Simulation summary

## Mg6O5S (space group P2/m, no. 10)
PBEsol results
computed widest gap near the Fermi level: 1.937 eV
computed gap between filled and empty levels: 1.937 eV

## CdS (space group Imm2, no. 44), Mn incorporated on the Cd sublattice (MnCd), under -1% of biaxial strain in the (110) plane, 1 in 16
PBEsol results
remark: doubtful
substitution energy: 0.44 eV

## rock-salt TaC (space group Fm-3m, no. 225)
PET-OMAD-S (machine-learned potential) results
bulk modulus: 307 GPa
observed: bulk modulus 330 GPa (298 K, isothermal)

## PtNiGe2 (space group P21/m, no. 11)
PBE+rVV10L results
density of states within about 0.2 eV of the Fermi level: 0.365 states/eV per atom

## tetragonal ZrO2(100) surface, 10.8 Å film
r2SCAN results
remark: doubtful: the cells may differ in a second way, such as a distortion that only some of them made, so their differences needn't come from the stated change
computed band gap: 4.02 eV
observed: bulk ZrO2 (tetragonal, P42/nmc): band gap 5.8 eV

## Ga2AlPAs2(010) surface (space group Imm2, no. 44), 17.8 Å film
HSE06@PBE results
computed band gap: 1.49 eV

## Sc2InAl2N5 (space group C2/m, no. 12)
SevenNet-l3i5 (machine-learned potential) results
volume: 10.6 Å³/atom

## CoNiGeSi (space group P21, no. 4)
PBEsol results
shortest distance between two atoms: 2.339 Å

## TaW3S6Te2 (space group P3m1, no. 156)
PBE+D3(BJ) results
lattice constant a: 3.231 Å
lattice constant c: 25.29 Å

## PbSiC2(11-20) surface (space group P3m1, no. 156), 6.8 Å film
HSE06@PBE results
computed band gap: 0.77 eV

## AlBN2 (space group Cm), (010) surface, 5.3 Å film
HSE06@PBE results
electron affinity: 2.76 eV

## Zr2Ag (space group I4/mmm, no. 139)
PBEsol results
density of states within about 0.2 eV of the Fermi level: 0.621 states/eV per atom
mean Fermi velocity: 4.180 10⁵ m/s

## InGaS2 (space group P-3m1, no. 164), atomically thin sheet, 1 layer
r²SCAN+D3(BJ) results
remark: doubtful
electron affinity: 3.95 eV

## Hg5Se4Te(100) surface (space group I-4m2, no. 119), 8.8 Å film
LDA results
remark: doubtful: it includes the strain energy of another functional's geometry
surface energy: 0.29 J/m2

## LiBiO3 (space group R-3c), N substituting for O, 8.33% N
PBE results
lattice constant a: 5.469 Å
lattice constant c: 14.52 Å
mean distance from the doped site to its 3 nearest neighbours: 2.156 Å
change in volume per atom: 0.919 %

## HfTi3N4 (space group R-3m, no. 166), W incorporated on the Ti sublattice (WTi) (site 2 of 2), 1 in 12
PBE results
substitution energy: 3.41 eV